DyCr2BAs (#63) by PBE => volume 15 Å3/atom